DFT results

## SnTaS4 (P3m1)
PBE+D3(BJ) results
ΔH<sub>f</sub>: -0.79 eV per atom

## Au7Cu3 (C2)
PBE+D3(BJ) results
remark: doubtful: it includes the strain energy of another functional's geometry
ΔH<sub>f</sub>: 0.05 eV per atom

## GeSiO4 (Cmmm)
WC results
ΔH<sub>f</sub>: -2.20 eV per atom

## orthorhombic AgHg<sub>2</sub>GaS<sub>4</sub> (Pmn2<sub>1</sub>, No. 31)
DFT-PBE results
remark: doubtful: it includes the strain energy of another functional's geometry
ΔH<sub>f</sub>: -0.31 eV per atom